At the PBE level, a Cl substitutional on S (Cl<sub>S</sub>) (site 2 of 4) in a sheet of Sn<sub>3</sub>S<sub>4</sub>Se<sub>2</sub> (1 out of 12) (remark: doubtful: it includes the strain energy of another functional's geometry) shows a substitution energy E<sub>sub</sub> of -0.7 eV.
At the vdW-DF-cx level, C (space group R-3) shows a calculated smallest direct gap of 4.719 eV. Experiment gives C (diamond, Fd-3m) a smallest direct gap of 7.3 eV (298 K).